First-principles data

[DFT (r2SCAN)] La3Co2(CN)2N (space group I4/mmm): interband imaginary permittivity ε″ at 3 eV = 9.7, interband imaginary permittivity ε″ at 5 eV = 5.9
[DFT (r2SCAN)] Sr2Al3Si (space group R-3m): worst-axis resistivity scaling figure of merit ρ_0 × λ = 20.2 ×10⁻¹⁶ Ω m²
[r²SCAN+rVV10] CaInAs (space group P4/nmm): arsenic 4p band centre (filled states only, Fermi level at zero) = -1.50 eV
[DFT (r2SCAN)] Ba3Rh2HfO9 (space group P-3m1): ω_p = 1.42 eV, v_F,rms = 1.35 ×10⁵ m/s, figure of merit ρ_0λ = 35.1 ×10⁻¹⁶ Ω m², lowest free-carrier plasma energy = 1.41 eV, maximum Drude plasma frequency = 1.44 eV, best-axis ρλ = 31.3 ×10⁻¹⁶ Ω m²
[DFT (r2SCAN)] Ba6 Bi2 O18 Te3 (space group #71): electron DOS mass m_de = 0.86 m₀, electron effective density of states (Nc) at 300 K = 2e+19 per cm³, energy separation to the next conduction band = 0.24 eV, effective hole mass = 0.80 m₀, hole DOS effective mass = 1.2 m₀, N_v at 300 K = 3.4e+19 per cm³
[DFT (r2SCAN)] Ni4 Sb4 Ti1 Zr2 (space group #121): formation energy relative to the convex hull = 13 meV atom⁻¹, cohesive energy per atom = 4.76 eV/atom, crystallographic density D_x = 7.36 g cm⁻³, SOC-corrected formation energy = -0.682 eV/atom
[r²SCAN+rVV10] Ba1 Sb2 Zn1 (space group #62): average Bader volume per Ba atom = 28.2 Å^3, average Bader volume per Zn atom = 17.0 Å^3, average Bader volume per Sb atom = 37.4 Å^3
[DFT (r2SCAN)] H5 Sc1 Sr1 (space group #15): NN Sc–H separation = 2.00 Å, NN Sr–H separation = 2.46 Å